Calculated properties

Sn2Ge3SSe4 [R3m], +1.2% biaxial strain in the (10-10) plane by HSE06 -> mean atomic volume 24.8 Å³/atom
LaYO3 [Imma], +2% biaxial strain in the (100) plane by PET-OMat-S (machine-learned potential) -> strain energy 9.707 meV/atom, average in-plane stress (tensile positive) 4.839 GPa
BaNbO6PbTi [I4/mmm, No. 139], pressure: 4.5 GPa by r2SCAN -> mean atomic volume 12.8 Å³/atom
rutile tin dioxide [P4_2/mnm, No. 136], under biaxial strain of -2.25% in the (100) plane, other dimensions fixed by r2SCAN -> me* 0.24 m_0; vs measured: unstrained SnO2 (P42/mnm): electron mass = 0.3 m_e (density-of-states)
Zr6GeSb2 [P-62m], P-62m order with 42% unlike pairs by HSE06 -> DOS near EF (about ±0.4 eV) 0.377 states/eV per atom
C4Cr2NbTa [R-3m, No. 166] by PBEsol -> ρ 9.064 g/cm^3, average nearest-neighbor distance 2.111 angstrom, lattice constant a 3.073 angstrom, lattice parameter c 28.63 angstrom, average Nb-site bond length (6 nearest neighbors) 2.196 angstrom
FeHfMnRh [F-43m, No. 216] by PBEsol (remark: without LO-TO splitting) -> highest-frequency Γ mode without LO–TO splitting 205 cm^-1
InMnRh2 [P4/mmm, No. 123], parallel spins by WC -> maximum atom-resolved spin moment 3.708 μB